Calculated properties

Formula; Space group; Method; Result; lab value
indium tin sulfide (In2Sn2S5); P2_1/m; r2SCAN+rVV10; "density 4.93 g cm⁻³; E_hull (compound itself excluded from the hull) 10 meV atom⁻¹; energy of cohesion 3.72 eV/atom"; -
chalcopyrite MgGeP2; -; r2SCAN+rVV10; "density 3.01 g cm⁻³; E_hull (compound itself excluded from the hull) 11 meV atom⁻¹; energy of cohesion 3.63 eV/atom"; MgGeP2 (sphalerite, F-43m): density 2.92 g/cm³ (298 K, X-ray)
strontium oxide (SrO); I-43d; r2SCAN; "density 4.14 g cm⁻³; E_hull (compound itself excluded from the hull) 334 meV atom⁻¹; energy of cohesion 4.96 eV/atom"; "SrO (rock salt, Fm-3m): cohesive energy 239.8 kcal/mol, or 5.199 eV per atom; SrO (rock-salt, Fm-3m): density 5.1 g/cm³"
Y-V-Ni compound Y4V5Ni3; R-3m; r2SCAN; "density 5.97 g cm⁻³; energy of cohesion 4.46 eV/atom; DOS at EF 0.912 per eV per atom"; -
lithium iridium oxide (Li4IrO4); I4/m; r2SCAN; "density 5.03 g cm⁻³; E_hull (compound itself excluded from the hull) 24 meV atom⁻¹; energy of cohesion 4.44 eV/atom"; -
Hf-Fe-Cu compound Hf5Fe2Cu; Cm; r2SCAN; "density 12.44 g cm⁻³; E_hull (compound itself excluded from the hull) 67 meV atom⁻¹; energy of cohesion 5.72 eV/atom; DOS at EF 0.63 per eV per atom"; -
niobium nitride (Nb5N2); P2_1; r2SCAN; "density 8.24 g cm⁻³; E_hull (compound itself excluded from the hull) 39 meV atom⁻¹; energy of cohesion 6.83 eV/atom; DOS at EF 0.55 per eV per atom"; -
barium zirconium silicide (BaZr4Si2); Aea2; r2SCAN; "density 4.99 g cm⁻³; E_hull (compound itself excluded from the hull) 82 meV atom⁻¹; energy of cohesion 5.50 eV/atom; DOS at EF 0.58 per eV per atom"; -